- NiAl (CsCl prototype), Σ3 (111)[1-10] symmetric tilt grain boundary, Mo on Al site, one solute atom per 0.57 nm²: DFT-PBEsol (remark: not checked against measurements) minimum segregation energy over all sites, relative to a substitutional site in bulk NiAl (negative if bound) -0.74 eV